{"formula": "breakdown of SiCl3CH3 already adsorbed on molybdenum (110) into CH3* and SiCl3*", "xc": "harmonic transition-state theory on RPBE//rev-vdW-DF2", "remark": "the path may rise further; only an estimate, as no saddle converged; further bonds break past the saddle; the reactant is unbound in this method, so this means little", "log₁₀ of the forward rate constant kf (s⁻¹) at 200 °C": 9.6, "log₁₀ of the forward rate constant kf (s⁻¹) at 300 °C": 10.0, "log₁₀ of the forward rate constant kf (s⁻¹) at 400 °C": 10.3}
{"formula": "fragmentation of the Si(CH3)3(OC(CH3)(CHC(CH3)(O))) adsorbate into surface-bound Si(CH3)2(OC(CH3)(CHC(CH3)(O))) and CH3 species on the ruthenium (0001) surface", "xc": "harmonic transition-state theory on RPBE//rev-vdW-DF2", "remark": "the reactant is unbound in this method, so this means little", "log₁₀ of the forward rate constant kf (s⁻¹) at 200 °C": -0.5, "log₁₀ of the forward rate constant kf (s⁻¹) at 300 °C": 1.6, "log₁₀ of the forward rate constant kf (s⁻¹) at 400 °C": 3.2}